Calculations on CaSc2Cu3 (P4/mmm) with r²SCAN yield a Sc 3d orbital occupancy per atom of 2.0, a centre of gravity of the occupied Sc 3d states with respect to the Fermi energy of -1.86 eV, a Cu 3d orbital occupancy per atom of 9.7 and a centre of gravity of the occupied Cu 3d states with respect to the Fermi energy of -3.24 eV. With r²SCAN+rVV10, we obtain for La5SbSe4 (I4/mmm) a La 5d orbital occupancy per atom of 2.1, a La 4f orbital occupancy per atom of 0.2, a centre of gravity of the occupied La 4f states with respect to the Fermi energy of -2.16 eV, a Sb 5s orbital occupancy per atom of 1.4, a centre of gravity of the occupied Sb 5s states with respect to the Fermi energy of -9.33 eV and a Sb 5p orbital occupancy per atom of 3.6. Calculations on CsInAl2Br8 (R-3) with r²SCAN+rVV10 yield a Cs 5p orbital occupancy per atom of 6.0, an occupied Cs 5p band center relative to the valence band maximum of -7.14 eV, an In 5s orbital occupancy per atom of 2.0, an occupied In 5s band center relative to the valence band maximum of -1.90 eV, an In 5p orbital occupancy per atom of 0.7 and an Al 3p orbital occupancy per atom of 1.6. Calculations on Sr2RhPd3Bi4 (P-4m2) with r²SCAN+rVV10 yield a Bi 6p orbital occupancy per atom of 3.6 and a centre of gravity of the occupied Bi 6p states with respect to the Fermi energy of -3.21 eV.